Simulation summary

1. a-Te0.74Ge0.26: a learned potential ρ 5.307 g/cc, number density of atoms 28.21 atoms/nm³, mean coordination number (MCN) 2.665
2. a-Si0.8La0.2O1.9: r²SCAN (remark: a learned potential made the glass) static dielectric constant 6.84
3. a-Si0.61B0.27Ge0.12O1.86: r2SCAN+rVV10 (remark: a learned potential made the glass) ρ 2.326 g/cc, E 45.5 GPa, mean cationic coordination number ⟨CN⟩ 3.72, average bond length 1.580 Å, ΔE_form -2.70 eV atom⁻¹
4. amorphous silicon boron oxynitride (Si0.76B0.24O1.663N0.145): r2SCAN+rVV10 (remark: a learned potential made the glass) ρ 2.140 g/cc, E 58.7 GPa, mean cationic coordination number ⟨CN⟩ 3.74, average bond length 1.585 Å, ΔE_form -2.68 eV atom⁻¹
5. a-S0.66Ge0.25As0.09: HSE (remark: a learned potential made the glass) calculated E_g (without band tails) 3.12 eV
6. a-N-Si-B (30 at.% Si and 15 at.% B, balance N, mass density 2.854 g cm⁻³): r2SCAN+rVV10 (remark: a learned potential made the glass) E 256 GPa, average bond length 1.678 Å, ΔE_form -1.05 eV atom⁻¹, pressure (p) -3.8 GPa
7. a-Se0.5In0.2S0.16Ge0.14: r2SCAN with HSE06's shift (remark: a learned potential made the glass) n(1550 nm) 2.562
8. amorphous Hf60Ti40 oxide: r2SCAN with HSE06's shift (remark: a learned potential made the glass) calculated Tauc bandgap E_g 4.30 eV, n(633 nm) 2.201
9. a-Te0.77Ge0.23: r2SCAN+rVV10 (remark: a learned potential made the glass) ρ 5.397 g/cc, E 19.4 GPa, average CN 2.58, average bond length 2.701 Å, ΔE_form 0.0761 eV atom⁻¹
10. a-Te0.42Se0.36Si0.14Ge0.08: r2SCAN+rVV10 (remark: a learned potential made the glass) ρ 4.508 g/cc, E 14.9 GPa, average CN 2.47, average bond length 2.488 Å, ΔE_form -0.132 eV atom⁻¹
11. a-Al0.35La0.35Ta0.3O1.8: r²SCAN (remark: a learned potential made the glass) energy of formation per atom -3.33 eV atom⁻¹
12. a-Zn0.5Si0.25W0.2Mg0.05O1.65: r2SCAN+rVV10 (remark: a learned potential made the glass) ρ 4.994 g/cc, E 69.4 GPa, mean cationic coordination number ⟨CN⟩ 4.42, average bond length 1.871 Å, ΔE_form -2.23 eV atom⁻¹